Computed values

TiTaSi$_4$ [Amm2, #38], neutral antisite Ta on the Ti sublattice, calculated in a cell of 30 atoms / r2SCAN+D3(BJ) / density of electronic states g(E) within roughly 0.4 eV on either side of the Fermi level 0.384 states/eV per atom
Sr$_3$LaSi$_8$ [C222, #21] / DFT-PBEsol / density of electronic states g(E) within roughly 0.4 eV on either side of the Fermi level 0.291 states/eV per atom